Simulation summary

- Mo adatom on the C11b MoSi2(103) slab terminated by a plane of Mo and Si atoms, bulk-truncated surface: RPBE (remark: the same calculation in r2SCAN missed its lab check on pure metals' adatoms; its lowest form is Mo on Si's site plus Si adatom; this ideal face wouldn't be stable in equilibrium; may not be converged with the cell's size) E_a of diffusion ∥ [010], formation energy included, stoichiometric crystal at 300 °C 2.47 eV